Simulation summary

HSE06 hybrid DFT run on tetragonal TiSrO3 (space group I4/mcm), Mg-vacancy pair (Mg_Ti–V_O), +1 charge state, total spin 1/2, on the oxygen site whose 4 Sr and 2 Ti neighbors are on average 2.49 Å away, approximate point group C1 (remark: this charge is never the stable one; some of the distortion may be the host's own) finished: spin population summed over all Mg atoms = 0.00 electrons, spin population summed over all O atoms = 1.07 electrons, spin population summed over all Sr atoms = -0.01 electrons, spin population summed over all Ti atoms = -0.06 electrons